DFT results

NbMo2Se6, neutral Se vacancy (next to 3 Mo) in a sheet, 27-atom cell
functional: HSE06+SOC
remark: doubtful
conduction band minimum below the vacuum level: 5.2 eV

Al5 Ni1 Y1 (P4/mmm, tetragonal), Sc atom occupying an Y lattice site, substitution level 1/4
functional: DFT-PBEsol
energy of substitution: 0.0 eV

Cu8 Mg1 Y3 (Cm, monoclinic), neutral vacancy on the Cu sublattice (site 4 of 4), 36-site supercell, all Δμ = 0 relative to the elemental phases
functional: DFT-HSE06
remark: doubtful: it includes the strain energy of another functional's geometry
ΔEf: 1.1 eV

In4Al4Se7S (Pm)
functional: HSE12
remark: doubtful: it includes the strain energy of another functional's geometry
InAlS2–InAlSe2 mixing energy (Pnma endmembers as reference): -1.603 meV per atom

S1 Sr1, (001) film, thickness t ≈ 15 Å
functional: BLYP
conduction band minimum below the vacuum level: 1.8 eV

Ti2Ge (I4/mcm), In substituting for Ge, 1 in 8
functional: DFT (LDA)
density of states within about 0.4 eV of the Fermi energy: 0.803 states/eV per atom

Ag5 Ti2 (I4/mmm, tetragonal), (110) surface, d_slab = 4.1 Å
functional: r²SCAN+rVV10
density of states within about 0.2 eV of the Fermi energy: 0.818 states/eV per atom

PdNi3 (C2/m), (010) surface, 5.2 Å film
functional: DFT-HSE06
remark: doubtful: the cells may be in different spin or electronic states, so their differences needn't come from the stated change
density of states within about 0.2 eV of the Fermi energy: 0.253 states/eV per atom
spin polarization ratio near the Fermi energy: 5.38 %
largest on-site spin moment: 1.299 μ_B

Ag2 Pd5 Zr1 (I4/mmm, tetragonal), neutral Ag antisite on the Zr site, 32-site supercell, all Δμ = 0 relative to the elemental phases
functional: DFT-HSE06
remark: doubtful: it includes the strain energy of another functional's geometry
ΔEf: 3.2 eV

Ca3 Ir2 Zn3 (Cmcm, orthorhombic), (001) surface, d_slab = 14.8 Å
functional: DFT-r2SCAN
density of states within about 0.2 eV of the Fermi energy: 0.227 states/eV per atom

Cs4 O4 Ru1 (C2/m, monoclinic), (010) surface, d_slab = 13.2 Å
functional: DFT-r2SCAN
valence band maximum below the vacuum level: 3.0 eV

As4 Fe1 (C2/m, monoclinic)
functional: optPBE-vdW
calculated VBM–CBM gap: 0.0 eV

S4 Sn1 W1 (Cm, monoclinic), sheet, 1 ML
functional: DFT (LDA)
work function: 6.1 eV

Cd4 Se5 Sn1 (I4/mmm, tetragonal), (100) surface, d_slab = 8.1 Å
functional: DFT-r2SCAN
average nearest-neighbor distance: 2.639 angstrom
film thickness measured between the outermost atomic centers: 8.229 angstrom
smallest interatomic separation: 2.559 angstrom

Al5 In1 P6 (C222, orthorhombic), neutral P antisite on the Al site (site 2 of 3), calculated in a cell of 24 atoms
functional: DFT-r2SCAN
average nearest-neighbor outward relaxation at the defect site: 0.018 angstrom
largest atomic shift in the host crystal: 0.052 angstrom

B2 Cd1 Ge1 O6 (R-3, rhombohedral), Si atom occupying a B lattice site, substitution level 1/8
functional: DFT-r2SCAN
energy of substitution: 2.5 eV